First-principles data

| compound | symmetry | case | method | remark | result |
|---|---|---|---|---|---|
| cubic Mo (molybdenum) | Im-3m, #229 | suspended (100)-oriented film, 3.94 nm in thickness,, 25 atomic layers, 300 K, current along [011] | PBEsol + non-self-consistent spin-orbit coupling on rescaled r2SCAN geometries | not checked against measurements | ballistic conductance per unit width at E − EF = -0.2 eV 40.7 G₀/nm; ballistic conductance per unit width at E − EF = -0.1 eV 42.5 G₀/nm; ballistic conductance per unit width at E − EF = +0.1 eV 42.4 G₀/nm; ballistic conductance per unit width at E − EF = +0.2 eV 45.8 G₀/nm |
| cubic IrAl | Pm-3m, #221 | suspended (110)-oriented film, 0.64 nm in thickness,, 3 atomic layers, with 7.9 H atoms/nm² adsorbed in an ordered layer on the top face, 300 K, current along [1-10] | PBEsol + non-self-consistent spin-orbit coupling on rescaled r2SCAN geometries | not checked against measurements | width-normalized ballistic conductance 4.22 G₀/nm; ballistic conductance normalised to cross-sectional area 0.516 ×10¹⁵ S/m²; ballistic conductance per area normalized to the bulk value 1.68; CRTA conductivity divided by the bulk value at identical τ 1.21; ballistic conductance ratio G/G_clean (same crystallographic direction) 0.825 |
| tetragonal CuAl2 (copper dialuminide) | I4/mcm, #140 | suspended (110)-oriented film, 0.99 nm in thickness,, 9 atomic layers, both faces Al-terminated and cut 1.35 Å above the next Al layer, with 4.9 H atoms/nm² adsorbed in an ordered layer on the top face, 300 K, current along [1-1-1] | DFT-r2SCAN | not checked against measurements | ballistic conductance per unit width at E − EF = -0.2 eV 8.87 G₀/nm; ballistic conductance per unit width at E − EF = -0.1 eV 8.94 G₀/nm; ballistic conductance per unit width at E − EF = +0.1 eV 6.84 G₀/nm; ballistic conductance per unit width at E − EF = +0.2 eV 5.86 G₀/nm |
| Pt | Fm-3m | free-standing 0.23 nm thick (111) film, 1 atomic layer, 300 K, current along [10-1] | RPBE on rescaled PBEsol geometries | not checked against measurements | ballistic conductance per unit width at E − EF = -0.2 eV 10.5 G₀/nm; ballistic conductance per unit width at E − EF = -0.1 eV 8.54 G₀/nm; ballistic conductance per unit width at E − EF = +0.1 eV 6.89 G₀/nm; ballistic conductance per unit width at E − EF = +0.2 eV 6.22 G₀/nm |
| tetragonal NbAs (niobium monoarsenide) | I4_1md, #109 | suspended (001)-oriented film, 0.59 nm in thickness,, 4 atomic layers, unlike faces with the top one Nb-terminated, with 8.3 H atoms/nm² adsorbed in an ordered layer on the top face, 300 K, current along the more conductive in-plane <100> axis | RPBE on rescaled r2SCAN geometries | not checked against measurements; functionals differ widely on its moments | ballistic conductance per unit width at E − EF = -0.2 eV 4.17 G₀/nm; ballistic conductance per unit width at E − EF = -0.1 eV 3.75 G₀/nm; ballistic conductance per unit width at E − EF = +0.1 eV 3.25 G₀/nm; ballistic conductance per unit width at E − EF = +0.2 eV 3.16 G₀/nm |
| cubic ZrN (zirconium mononitride) | Fm-3m, #225 | suspended (111)-oriented film, 0.66 nm in thickness,, 5 atomic layers, both faces Zr-terminated, 300 K, current along [10-1] | DFT-r2SCAN | not checked against measurements; magnetic here, unlike the bulk, perhaps spuriously | width-normalized ballistic conductance 4.72 G₀/nm; ballistic conductance normalised to cross-sectional area 0.553 ×10¹⁵ S/m²; ballistic conductance per area normalized to the bulk value 0.490; CRTA conductivity divided by the bulk value at identical τ 0.158; percentage of ballistic conductance carried by majority-spin electrons 23 % |
| Co | P63/mmc | free-standing 0.99 nm thick (0001) film, 5 atomic layers, 300 K, current along [11-20] | r2SCAN on rescaled PBEsol geometries | not checked against measurements; a lower magnetic state may have been missed | ballistic conductance per unit width at E − EF = -0.2 eV 13.7 G₀/nm; ballistic conductance per unit width at E − EF = -0.1 eV 15.0 G₀/nm; ballistic conductance per unit width at E − EF = +0.1 eV 15.2 G₀/nm; ballistic conductance per unit width at E − EF = +0.2 eV 14.8 G₀/nm |
| cubic Mo3Si (trimolybdenum silicide) | Pm-3n, #223 | suspended (110)-oriented film, 0.43 nm in thickness,, 5 atomic layers, both faces Si-terminated, 300 K, current along [001] | PBEsol + non-self-consistent spin-orbit coupling on rescaled r2SCAN geometries | not checked against measurements | ballistic conductance per unit width at E − EF = -0.2 eV 3.81 G₀/nm; ballistic conductance per unit width at E − EF = -0.1 eV 3.11 G₀/nm; ballistic conductance per unit width at E − EF = +0.1 eV 2.30 G₀/nm; ballistic conductance per unit width at E − EF = +0.2 eV 2.07 G₀/nm |
| cubic Ir (iridium) | Fm-3m, #225 | suspended (111)-oriented film, 1.11 nm in thickness,, 5 atomic layers, with 7.8 O atoms/nm² adsorbed in an ordered layer on the top face, 300 K, current along [1-21] | PBEsol on rescaled r2SCAN geometries | not checked against measurements | ballistic conductance per unit width at E − EF = -0.2 eV 21.1 G₀/nm; ballistic conductance per unit width at E − EF = -0.1 eV 21.2 G₀/nm; ballistic conductance per unit width at E − EF = +0.1 eV 20.5 G₀/nm; ballistic conductance per unit width at E − EF = +0.2 eV 18.9 G₀/nm |
| cubic RhAl (rhodium aluminide) | Pm-3m, #221 | suspended (110)-oriented film, 4 nm in thickness,, 19 atomic layers, 300 K, current along [001] | DFT-r2SCAN | not checked against measurements | width-normalized ballistic conductance 24.5 G₀/nm; ballistic conductance normalised to cross-sectional area 0.474 ×10¹⁵ S/m²; ballistic conductance per area normalized to the bulk value 1.01; CRTA conductivity divided by the bulk value at identical τ 0.875 |
| cubic Cu (copper) | Fm-3m, #225 | suspended (111)-oriented film, 1.24 nm in thickness,, 6 atomic layers, with 9 H atoms/nm² adsorbed in an ordered layer on the top face, 300 K, current along [1-21] | DFT-r2SCAN | not checked against measurements | ballistic conductance per unit width at E − EF = -0.2 eV 13.5 G₀/nm; ballistic conductance per unit width at E − EF = -0.1 eV 14.2 G₀/nm; ballistic conductance per unit width at E − EF = +0.1 eV 13.9 G₀/nm; ballistic conductance per unit width at E − EF = +0.2 eV 14.0 G₀/nm |
| Al3Sc | Pm-3m | free-standing 0.24 nm thick (111) film, 1 atomic layer, 300 K, current along [10-1] | DFT-r2SCAN | not checked against measurements | ballistic conductance per unit width at E − EF = -0.2 eV 3.67 G₀/nm; ballistic conductance per unit width at E − EF = -0.1 eV 3.04 G₀/nm; ballistic conductance per unit width at E − EF = +0.1 eV 1.76 G₀/nm; ballistic conductance per unit width at E − EF = +0.2 eV 1.63 G₀/nm |
| cubic NiAl (nickel monoaluminide) | Pm-3m, #221 | suspended (100)-oriented film, 0.72 nm in thickness,, 5 atomic layers, both faces Al-terminated, with 6.1 H atoms/nm² adsorbed in an ordered layer on the top face, 300 K, current along [010] | DFT-r2SCAN | not checked against measurements | width-normalized ballistic conductance 7.02 G₀/nm; ballistic conductance normalised to cross-sectional area 0.760 ×10¹⁵ S/m²; ballistic conductance per area normalized to the bulk value 0.769; CRTA conductivity divided by the bulk value at identical τ 0.862 |
| orthorhombic PtSi (platinum monosilicide) | Pnma, #62 | suspended (010)-oriented film, 0.54 nm in thickness,, 3 atomic layers, 300 K, current along [001] | PBEsol on rescaled r2SCAN geometries | not checked against measurements | ballistic conductance per unit width at E − EF = -0.2 eV 3.38 G₀/nm; ballistic conductance per unit width at E − EF = -0.1 eV 3.35 G₀/nm; ballistic conductance per unit width at E − EF = +0.1 eV 3.08 G₀/nm; ballistic conductance per unit width at E − EF = +0.2 eV 3.23 G₀/nm |
| CoSi2 | Fm-3m | free-standing 0.71 nm thick (100) film, 5 atomic layers, both faces Si-terminated, with 7.1 H atoms/nm² adsorbed in an ordered layer on the top face, 300 K, current along [011] | PBEsol on rescaled r2SCAN geometries | not checked against measurements | width-normalized ballistic conductance 6.77 G₀/nm; ballistic conductance normalised to cross-sectional area 0.741 ×10¹⁵ S/m²; ballistic conductance per area normalized to the bulk value 0.922; CRTA conductivity divided by the bulk value at identical τ 0.841; ballistic conductance ratio G/G_clean (same crystallographic direction) 0.999 |
| tetragonal MoSi2 (moly disilicide) | I4/mmm, #139 | suspended (101)-oriented film, 1.19 nm in thickness,, 12 atomic layers, both faces Si-terminated and cut 0.99 Å above the next Mo layer, 300 K, current along [1-1-1] | DFT-r2SCAN | not checked against measurements | width-normalized ballistic conductance 6.24 G₀/nm; ballistic conductance normalised to cross-sectional area 0.408 ×10¹⁵ S/m²; ballistic conductance per area normalized to the bulk value 3.01; CRTA conductivity divided by the bulk value at identical τ 1.69 |
| cubic TiN (titanium mononitride) | Fm-3m, #225 | suspended (111)-oriented film, 1.83 nm in thickness,, 15 atomic layers, both faces Ti-terminated, 300 K, current along [1-21] | DFT-r2SCAN | not checked against measurements; magnetic here, unlike the bulk, perhaps spuriously | width-normalized ballistic conductance 14.2 G₀/nm; ballistic conductance normalised to cross-sectional area 0.601 ×10¹⁵ S/m²; ballistic conductance per area normalized to the bulk value 0.469; CRTA conductivity divided by the bulk value at identical τ 0.265; percentage of ballistic conductance carried by majority-spin electrons 43 % |
| cubic CoAl (cobalt monoaluminide) | Pm-3m, #221 | suspended (100)-oriented film, 0.42 nm in thickness,, 3 atomic layers, both faces Al-terminated, 300 K, current along [011] | DFT-PBEsol | not checked against measurements | ballistic conductance per unit width at E − EF = -0.2 eV 4.74 G₀/nm; ballistic conductance per unit width at E − EF = -0.1 eV 4.54 G₀/nm; ballistic conductance per unit width at E − EF = +0.1 eV 5.46 G₀/nm; ballistic conductance per unit width at E − EF = +0.2 eV 6.31 G₀/nm |
| cubic Nb (niobium metal) | Im-3m, #229 | suspended (100)-oriented film, 1.16 nm in thickness,, 7 atomic layers, 300 K, current along [011] | RPBE on rescaled r2SCAN geometries | not checked against measurements | ballistic conductance per unit width at E − EF = -0.2 eV 17.1 G₀/nm; ballistic conductance per unit width at E − EF = -0.1 eV 18.4 G₀/nm; ballistic conductance per unit width at E − EF = +0.1 eV 14.3 G₀/nm; ballistic conductance per unit width at E − EF = +0.2 eV 14.3 G₀/nm |
| cubic Al (aluminium) | Fm-3m, #225 | suspended (111)-oriented film, 0.69 nm in thickness,, 3 atomic layers, with 7.3 H atoms/nm² adsorbed in an ordered layer on the top face, 300 K, current along [10-1] | RPBE on rescaled r2SCAN geometries | not checked against measurements | ballistic conductance per unit width at E − EF = -0.2 eV 7.37 G₀/nm; ballistic conductance per unit width at E − EF = -0.1 eV 8.07 G₀/nm; ballistic conductance per unit width at E − EF = +0.1 eV 7.50 G₀/nm; ballistic conductance per unit width at E − EF = +0.2 eV 8.13 G₀/nm |
| cubic Rh (metallic rhodium) | Fm-3m, #225 | suspended (100)-oriented film, 0.76 nm in thickness,, 4 atomic layers, 300 K, current along [011] | DFT-r2SCAN | not checked against measurements; magnetic here, unlike the bulk, perhaps spuriously; functionals differ widely on its moments | ballistic conductance per unit width at E − EF = -0.2 eV 17.4 G₀/nm; ballistic conductance per unit width at E − EF = -0.1 eV 16.4 G₀/nm; ballistic conductance per unit width at E − EF = +0.1 eV 18.9 G₀/nm; ballistic conductance per unit width at E − EF = +0.2 eV 19.8 G₀/nm |
| orthorhombic NiSi (nickel monosilicide) | Pnma, #62 | suspended (001)-oriented film, 1.11 nm in thickness,, 16 atomic layers, both faces Si-terminated and cut 0.59 Å above the next Ni layer, 300 K, current along [010] | PBEsol on rescaled r2SCAN geometries | not checked against measurements | width-normalized ballistic conductance 7.59 G₀/nm; ballistic conductance normalised to cross-sectional area 0.529 ×10¹⁵ S/m²; ballistic conductance per area normalized to the bulk value 0.916; CRTA conductivity divided by the bulk value at identical τ 0.679 |
| hexagonal Ru (ruthenium metal) | P6_3/mmc, #194 | suspended (0001)-oriented film, 2.99 nm in thickness,, 14 atomic layers, 300 K, current along [11-20] | DFT-r2SCAN | not checked against measurements | width-normalized ballistic conductance 58.0 G₀/nm; ballistic conductance normalised to cross-sectional area 1.50 ×10¹⁵ S/m²; ballistic conductance per area normalized to the bulk value 1.03; CRTA conductivity divided by the bulk value at identical τ 0.922 |
| orthorhombic TiSi2 (titanium disilicide) | Cmcm, #63 | suspended (010)-oriented film, 0.9 nm in thickness,, 6 atomic layers, both faces Si-terminated and cut 1.99 Å above the next Ti layer, 300 K, current along [100] | DFT-r2SCAN | not checked against measurements | ballistic conductance per unit width at E − EF = -0.2 eV 10.9 G₀/nm; ballistic conductance per unit width at E − EF = -0.1 eV 11.2 G₀/nm; ballistic conductance per unit width at E − EF = +0.1 eV 8.56 G₀/nm; ballistic conductance per unit width at E − EF = +0.2 eV 7.72 G₀/nm |